Calculated properties

TiHf2ZrSi4 in Pmm2 by PET-OMAD-S (machine-learned potential) → ΔEf -0.57 eV/atom
TaTiC2 in R-3m, under uniaxial strain of +1.6% in the [1-100] direction, other dimensions fixed by GGA-PBEsol → DOS within ~0.2 eV of EF 0.299 states/eV per atom, energy difference ΔE with respect to the unstrained lattice 4.588 meV per atom, uniaxial stress (tension positive) 8.834 GPa